crystal	symmetry	case	theory	remark	result	experiment
Sc2InN3(10-10) surface	P-3m1	11.2 Å slab	rev-vdW-DF2	-	electron affinity 3.74 eV	-
sphalerite-type CdTe(1 1 0) surface	-	11.7 Å slab	revPBE	-	computed band gap 1.39 eV	bulk CdTe (zincblende, F-43m): band gap = 1.49 eV (298 K, direct)
CsAlO2	Fd-3m	neutral V_O center, 32 atoms/cell	LDA	-	computed largest gap near EF 3.127 eV; computed electronic gap between occupied and empty levels 3.127 eV	-
Al2GeSiO7	Cm	-	MACE-MPA-0 (machine-learned potential)	-	formation energy from the elements -2.71 eV/atom	-
CdCl2	R-3m	ultrathin sheet, 3L	r²SCAN	-	conduction-band effective mass 0.40 m_e	-
rutile WO2(0 0 1) surface	P42/mnm	6.8 Å slab	GGA-PBE	-	surface formation energy 1.54 J/m2	-
Hg2MgS2Se(1 0 0) surface	I-4m2	8.4 Å slab	PW91	doubtful: it includes the strain energy of another functional's geometry	surface formation energy 0.25 J/m2	-
KTiPBr(11-20) surface	R3m	3.8 Å slab	LDA	-	largest on-site spin moment 1.095 Bohr magnetons	-
ordered Cd0.25Zn0.75S	P3m1	neutral Cd_S center (site 1 of 4), 32 atoms/cell	GGA-PBE	-	mean radial displacement of the defect's first coordination shell (positive outward) 0.221 Å; maximum atomic displacement in the host lattice 0.410 Å	-
CSi3	P-4m2	As_C center, 12.5% As doping	GGA-PBEsol	-	DOS near EF (about ±0.4 eV) 0.110 states/eV per atom	-
AgNO2	Imm2	sheet, 5 layers	optB86b-vdW	-	computed band gap 0.94 eV	-
Nb2C	-	(10-10)-oriented slab, roughly 8 Å in thickness, outermost Nb sites occupied by Mo	GGA-PBEsol	-	WF 3.80 eV	-